First-principles data

ZnHg3S2Se2 (C2) | LDA+U (remark: doubtful: it includes the strain energy of another functional's geometry) | energy relative to the composition-weighted average of Hg2SSe and Zn2SSe in their I-42d forms: 7.616 meV per atom